{"compound": "orthorhombic CuAgAl2", "space_group": "Cmcm", "method": "DFT (r2SCAN)", "formation energy per atom [eV atom⁻¹]": -0.08}
{"compound": "triclinic CsAgCo2Cl8", "space_group": "P1", "method": "r2SCAN+U+rVV10", "formation energy per atom [eV atom⁻¹]": -0.99}
{"compound": "LaCuSnSeS2", "space_group": "Cmcm", "method": "DFT (r2SCAN)", "formation energy per atom [eV atom⁻¹]": -1.16}
{"compound": "tetragonal MgZrZn", "space_group": "I4mm", "method": "DFT (r2SCAN)", "formation energy per atom [eV atom⁻¹]": -0.15}